Ni4Ag3In3 (P-3m1), neutral C interstitial, 30-atom cell; TM; density of states N(E) averaged over approximately EF ± 0.4 eV 0.550 states/eV per atom
FeCoSn4 (I422), neutral cobalt vacancy defect (VCo), cell size N_atoms = 24; HSE; density of states N(E) averaged over approximately EF ± 0.4 eV 0.312 states/eV per atom; spin polarisation in the vicinity of the Fermi level 8.06 %; net μ_spin per cell 13.81 Bohr magnetons; highest spin moment of any atom 2.916 Bohr magnetons
SiC2N4 (Pn-3m), lithium atom occupying a carbon lattice site (LiC), 1 in every 16 substituted; r2SCAN+rVV10; ΔE_sub 4.49 eV
K2Ag2ZrS4 (C2), neutral Zr vacancy, 36-atom cell; GGA-PBEsol; avg. 1NN radial relaxation around the defect (+ outward, − inward) -0.044 angstrom; maximum change in position of a host atom 0.260 angstrom
Mo3S2SeTe3 (Cm); rVV10 (remark: without LO-TO splitting); highest Γ-point phonon frequency 378 cm⁻¹
Y2Pt4InGa (P-3m1), (10-10) surface, 11.5 Å film; r2SCAN+D3(BJ); density of states N(E) averaged over approximately EF ± 0.2 eV 0.484 states/eV per atom
Y6BiP2Te3 (P-1), Zr substituting for Y (next to 1 Bi, 2 P and 3 Te), 1 in 18; HSE; density of states N(E) averaged over approximately EF ± 0.4 eV 0.268 states/eV per atom
ScAl2Si2(0001) (P-3m1), slab thickness = 12.3 Å; GGA-PBEsol; E_vac − EF 4.20 eV
Ba3YSb3 (C2/c), titanium atom occupying an yttrium lattice site (TiY), 1 in every 4 substituted; GGA-PBEsol (remark: doubtful: the moment doesn't fit the electron count, so bands are partly filled on this k-mesh); net μ_spin per cell 0.505 Bohr magnetons; highest spin moment of any atom 0.313 Bohr magnetons
SrPuO4 (R-3m); MACE-MPA-0 (machine-learned potential); V/N 13.9 Å³/atom
Cu2GeSSe2 (Cm), phosphorus atom occupying a sulfur lattice site (PS), 1 in every 6 substituted; r²SCAN; ΔE_sub 0.35 eV
CrN2 (chromium dinitride) (P6_3/mmc), neutral chromium vacancy defect (VCr), cell size N_atoms = 54; r²SCAN; avg. 1NN radial relaxation around the defect (+ outward, − inward) 0.080 angstrom; maximum change in position of a host atom 0.087 angstrom